crystal; symmetry; case; method; remark; result
a-InGaO (In:Ga = 1:5); -; O atom (bonded to 1 In and 2 Ga at 1.81 to 2.15 Å), quenched structure 6, no defects; HSE06 on r2SCAN geometries; "such values missed their lab check; a learned potential made the glass"; quadrupole coupling C_Q of ¹⁷O 4.52 MHz
a-InGaO (In:Ga = 1:2); -; "O atom (neighbours Ga at 1.82 Å (which has 4 O), In at 2.11 Å (6 O), In at 2.14 Å (6 O); 3.88 Å from the defect) at an O vacancy (charge 0; the missing O was bonded to 1 In and 2 Ga; nearest metals Ga at 1.6 Å, Ga at 1.8 Å, In at 2.2 Å, Ga at 3.2 Å and Ga at 3.5 Å), spectrum broadened by 1 eV, photon energies calibrated using the experimental ZnO peak"; LAK with a full core hole on r2SCAN geometries; "not checked against measurements; a learned potential made the glass"; "peak cross-section of the O K-edge absorption (1st of 3 peaks) 1.11 Mb; peak cross-section of the O K-edge absorption (2nd of 3 peaks) 0.82 Mb; peak cross-section of the O K-edge absorption (3rd of 3 peaks) 0.77 Mb"
monoclinic hafnium dioxide; P2_1/c; Sc_Hf-W_Hf pair, charge 0, spin 1/2, about C1 symmetry, nucleus: O with 1 W at 1.90 Å, 1 Hf at 2.10 Å and 1 Sc at 2.26 Å, 1.9 Å from the atom with the most spin; DFT-HSE06; -; "isotropic ¹⁷O hyperfine coupling a 0.47 MHz; axial ¹⁷O hyperfine coupling b (A∥ = a + 2b) -6.34 MHz; quadrupole coupling eQVzz/h of ¹⁷O -2.75 MHz; field-gradient asymmetry η 0.51; net spin on the atom (in its Voronoi cell) 0.035 electrons; net p spin on the atom (in its PAW sphere) 0.012 electrons"
Hf(NMe2)4 adsorbed on AlN(10-10), with one OH on each top Al and one H on each top N; -; undissociated, 1.08 molecules/nm²; ωB97M-V//r2SCAN+rVV10; "not checked against measurements; the surface is metastable, as it has a lower form; at best metastable, as a reacted form is lower in r2SCAN+rVV10"; adsorption energy (negative if bound) -1.42 eV
O vacancy with added NH near the interface of Al2O3 on GaN(0001); -; Al2O3/GaN interface #1 (Ga-polar, (0001)), 0.8 Å on the amorphous Al2O3 side; DFT-HSE06; "one site in one model; a lower structure may be missing; not checked against measurements"; "binding energy (positive if bound) relative to a free NH radical (Fermi level at the VBM of GaN) 2.01 eV; binding energy (positive if bound) relative to a free NH radical (Fermi level at mid-gap of GaN) 5.22 eV"
aqueous cleavage of the Ge-Ge bond of GeH-Ge at a corner of a ten-atom germanium cage capped with H, as on a (111) face (a cluster model of germanium), by HF2⁻; -; microsolvated by 3 additional H2O, c(etchant) = 1 mol/L, direct path without an adduct; ωB97M-V/C-PCM//B3LYP-D4; "this method missed its lab check; the change with temperature is unreliable; rough, as its top isn't a saddle; ωB97M-V's barriers for Ge and SiGe are far above those from measured etch rates"; log10 of the Eyring rate per bond in s⁻¹ (80 °C, 1 mol/L of etchant) -10.9
Sn_3 on bare wz-ZnO(10-10); -; most favorable adsorption geometry found, cluster unreacted with the surface; r2SCAN+rVV10; this method missed its lab check; binding energy per atom against free atoms (positive if bound) 3.22 eV
interstitial O near the interface of SiO2 on Si0.75Ge0.25(001) strained to Si; -; 0.8 Å into the Si0.75Ge0.25 from interface 2, bonded to 2 Si at charge 0, bonded to 2 Si at charge -2; TASK; "one site in one model; shallow levels aren't counted"; stable charge across the gap of Si0.75Ge0.25 0.00 e
gaseous SiF3(NEt2); -; name: (diethylamino)trifluorosilane; binary-encounter-Bethe (BEB) theory on G0W0 levels//ωB97X-D3(BJ); not checked against measurements; electron energy at the peak of the ionization cross section 88 eV
the aqueous equilibrium [Fe(C6H4O2)(H2O)4] + C6H4O2²⁻ ⇌ [Fe(C6H4O2)2]²⁻ + 4 H2O; -; ligand, in any protonation state: catecholate; r2SCAN-D4/SMD//B3LYP-D4 with no outer waters; "the same calculation in ωB97M-V/SMD missed its lab check; the method's mean absolute error on like measurements is 10.1 log units"; log10 of the binding constant at 25 °C 21.2
beta-Ga2O3; C2/m; In on Ga's site next to a vacancy of Ga, charge -1, spin 1, on the Ga site with 4 O at a mean 1.84 Å and the Ga site with 6 O at a mean 2.00 Å, about Cs symmetry, nucleus: O with 4 Ga at 1.87 to 2.09 Å, 2.74 Å from the atom with the most spin, mean of 2 alike; r2SCAN on HSE06 geometries; in a test radical the isotropic part was over 25% off the all-electron value; "isotropic ¹⁷O hyperfine coupling a -2.71 MHz; axial ¹⁷O hyperfine coupling b (A∥ = a + 2b) -2.91 MHz"
aqueous conversion of [WO2(H2SiO4)(H3SiO4)(OH)(H2O)]²⁻ (distorted octahedral, singlet, ligand bound by 2 O, protonated at O ×5) to [WO2(H2SiO4)(H3SiO4)(OH)]²⁻ (octahedral, singlet, ligand bound by 3 O, protonated at O ×5); -; "balanced by liquid water; ligand, in any protonation state: silicate"; PBE0-D3(BJ)/SMD//B3LYP-D4 with no outer waters; not checked against measurements; standard Gibbs energy change at 25 °C -1.2 kJ/mol
Ag substituted at the W position in non-crystalline Ru46W28N26; -; averaged over sites; DFT-r2SCAN; "not checked against measurements; a learned potential made the glass; some hops end in hardly any well; only 2 sites gave a value; sites were chosen for an easy hop of the host's atom"; "barrier to hop into a neighbouring W vacancy 0.93 eV; activation energy of the vacancy hop relative to W's own (barrier difference less binding) -0.12 eV"
a-InGaO (In:Ga = 2:1); -; "O atom (bonded to 2 In and 2 Ga; 3.74 Å from the defect) at an O vacancy holding one H (charge -1; as H on metal; the missing O was bonded to 1 In and 2 Ga; nearest metals Ga at 1.8 Å, Ga at 2.0 Å, In at 2.4 Å, Ga at 2.8 Å and In at 3.1 Å)"; LAK on r2SCAN geometries; "such values missed their lab check; a learned potential made the glass; it may ionize in a larger cell; metals trap two of the electrons, and in HSE06 such forms are almost never as stable as charge +1; the sign means little, as η is near 1"; quadrupole coupling C_Q of ¹⁷O -1.42 MHz
α-cristobalite SiO2(101) slab with 4.9 single Si–OH groups per square nanometer of surface; -; "reaction Al-O-H* + LaCp3 → Al-O-La(C5H5)2* + CpH (next cycle's ligand exchange; following O-H* + AlMe3 → O-AlMe2* + CH4 and then O-AlMe2* + H2O → O-AlMe(OH)* + CH4 and then O-AlMe(OH)* + H2O → O-Al(OH)2* + CH4; the grafted Al is bonded to one O and one OH of the surface), cell area 1.63 nm²"; RPBE//r2SCAN+rVV10; "not checked against measurements; the reference surface relaxed to a lower form; the starting fragment isn't quite the equation's"; "adsorption energy before reaction (negative if bound) 0.02 eV; reaction energy (from the separated reactants to the separated products) -0.52 eV; reaction energy (from the separated reactants to the adsorbed products, before desorption) -0.25 eV; desorption energy of the gaseous product -0.27 eV"
first transition state in the aqueous cleavage of the W-O bond of WO2(OH)-OWO2OH (a cluster model of WO3) by oxalic acid; -; "3 further explicit waters, etchant at 1 mol/L, a path on which the metal first binds the new group; at this point: W-O forms"; B3LYP-D4/C-PCM; -; "W-O distance (bond to the leaving group) 1.882 Å; magnitude of the imaginary frequency 80 cm-1; W-O distance (forming bond) 2.901 Å; angle between the forming bond and the bond to the leaving group 72 degrees"
IrO2 (iridium dioxide); P4_2/mnm; vacancy-assisted Rh migration, occupying the Ir lattice site, associated with a missing Ir atom; optB86b-vdW on r2SCAN geometries; not checked against measurements; solute-vacancy binding energy (positive if they attract) 0.01 eV
4H-carborundum; -; Be_Si-O_i pair, ground-state structure at each charge state q; HSEsol; "its two charges lie on unlike sites or axes; not checked against measurements"; "transition level above valence band (0/-1) 1.47 eV; pressure coefficient of the transition level's height above the valence band (0/-1) 22 meV/GPa; pressure coefficient of the transition level's depth below the conduction band (0/-1) -20 meV/GPa"
α-AlF3 (01-12) surface with one additional AlF3 unit on it; -; ligand transfer F* + SnCl4 → Cl* + SnFCl3, which hands Cl to the added Al atom (originally bonded to 5 F), 1.92 nm² supercell; HSE06-D3(BJ)//r2SCAN+rVV10; "r2SCAN+rVV10 missed its lab check on barriers; a lower path may exist"; "activation barrier (from the adsorbed state) 1.85 eV; transition-state energy (relative to the separated reactants) 0.50 eV; reverse barrier (from the adsorbed products) 1.74 eV; overall barrier (largest rise from any state to a later one, desorption included) 2.01 eV"
*Si2H6 + *Br → *SiH3SiH2 + *HBr on tetragonal MoSi2(112), Si-terminated, with 6.5 Br/nm² preadsorbed; -; supercell area of 1.24 nm²; RPBE//rev-vdW-DF2; "the surface itself rearranges; the layer has a lower arrangement that the search missed; the barrier may be too high, as the path starts above the reactants' lowest state; the layer rearranges into a higher form than its reference, and a lower one may exist"; activation barrier from the separately adsorbed reactants 2.78 eV
Nb; Im-3m; free-standing 1.82 nm thick (111) film, 19 atomic layers, 300 K, current along [1-21]; PBEsol on rescaled r2SCAN geometries; "not checked against measurements; functionals differ widely on its moments"; "ballistic conductance per width (Fermi level shifted by -0.2 eV) 20.3 G₀/nm; ballistic conductance per width (Fermi level shifted by -0.1 eV) 17.4 G₀/nm; ballistic conductance per width (Fermi level shifted by +0.1 eV) 14.4 G₀/nm; ballistic conductance per width (Fermi level shifted by +0.2 eV) 13.0 G₀/nm"
aqueous Sc(OH)2(H2O)-NHSc(OH)2(H2O) + HF reaction (Sc–N cleavage, ScN cluster model); -; 3 additional explicit H₂O, etchant at 1 mol L⁻¹, path starting with binding of the new group at the metal center; ωB97M-V/C-PCM//B3LYP-D4; "this method missed its lab check; the metal has fewer neighbors than in many solids, so may react far more easily than its film; the metal may hold too few waters; ωB97M-V's barriers on metals are below measured ones; forms with a further bridge, which can be much lower, were left out"; "Gibbs energy barrier at 25 °C (largest rise from the reactants or any minimum reached first) 62.8 kJ/mol; log10 of the Eyring rate per bond in s⁻¹ (25 °C, 1 mol/L of etchant) 1.8"
β-Si3N4(0001) (NH2: 6.0 nm⁻², NH: 6.0 nm⁻²); -; band of the antisymmetric Si-Cl stretch of Cl bonded to Si (one mode per cell) at the reacting site after the step N-H* + SiHCl3 → N-SiHCl2* + HCl, 1.5 nm² surface cell; DFT-PBEsol; "such values missed their lab check in r2SCAN+rVV10; the product may have lower forms; less sure, as it couples to atoms that were held"; harmonic wavenumber 537 cm-1
F-43m CdTe host with bromine incorporated at 1.56% of the tellurium lattice positions (2.3×10²⁰ cm⁻³); -; non-SOC calculation, ordered array of charge-neutral dopants, undoped r2SCAN+rVV10 cell parameters; DFT-r2SCAN; the same calculation in HSE06 missed its lab check; "calculated change in the band gap (undoped host with as many electrons in jellium) -0.005 eV; rise of the absorption edge (undoped host with as many electrons in jellium) 0.846 eV; optical effective mass (undoped host with as many electrons in jellium) 0.275 m_e; unscreened plasma energy (undoped host with as many electrons in jellium) 1.06 eV"